Compound & Symmetry & Theory & Remark & Calculated band gap [eV] \\
\hline
SrCuAgGeS3Se & P1 & HISS & doubtful: this method may have relaxed the cell to another structure than the given one & 2.34 \\